Computed values

Task: estimate the HSE result for a substitutional Pd impurity at the Ga site in cubic GaAs (charge 0, spin 3/2, about Td symmetry, nucleus: Pd with 4 As at 2.45 to 2.46 Å, part of the defect and with the most spin) (remark: transition-metal guests' couplings missed their lab check; the ground state is unsure; the orbital term is left out, and may be large).
Answer: Pd-105 anisotropic hf coupling b (A_parallel = a_iso + 2b) 0.00 MHz